Simulation summary

compound; space group; system; functional; remark; result
VTiO₄; Imm2; (010) surface, t_film = 7.5 Å; PBEsol; -; surface energy 0.57 J/m2
Cu₄CaSi₃; P4/mmm; Sb substitutional on Si (5-fold site), 1/12 substitution; HSE06; -; substitution energy -0.29 eV
Zr6SiSb2; P31m; neutral Si-on-Sb antisite, 27-atom cell, from the pure elements; PBEsol; -; formation energy 0.03 eV
YCuIn; P31m; Fe substituting for Cu (next to 3 In and 6 Y), 1 in 9; r2SCAN+rVV10; -; "density of states within about 0.4 eV of the Fermi level 0.469 states/eV per atom; spin polarisation near the Fermi level -8.24 %; net spin moment of the cell 1.993 μB; largest spin moment on one atom 2.674 μB"
La2Ag3Cu2; C2/m; Au substituting for Ag (11-fold site), 1 in 12; MS-PBEl; -; density of states within about 0.4 eV of the Fermi level 0.594 states/eV per atom
Bi₄Sc₂Ba₃; C2/m; neutral vacancy on the Ba sublattice (3-fold site), 27-atom supercell; r²SCAN; -; "mean outward shift of the defect site's first shell of neighbours -0.139 Å; largest shift of a host atom 0.286 Å"
Sn₃Ge₅Se₈; Cm; -; LDA; -; mean electron effective mass 0.28 m_e
V4Mo3Co; P4/mmm; Ta substituting for Mo (8-fold site), 1 in 12; r²SCAN; -; substitution energy 0.28 eV
Cu7Al6; R-3m; -; SOGGA; -; density of states within about 0.4 eV of the Fermi level 0.289 states/eV per atom
Bi₂Sr₂O₅; Pnma; Si substitutional on Bi (site 2 of 2), 1/8 substitution; r²SCAN; -; "net spin moment of the cell 1 μB; largest spin moment on one atom 0.084 μB"
Rb2TlFeO4; I-4; -; r²SCAN; not the ground state; mean electron effective mass 0.31 m_e
LaAuBi2; P4/nmm; Ag substituting for Au, 1 in 8; PET-OMat-S (machine-learned potential); -; substitution energy 0.24 eV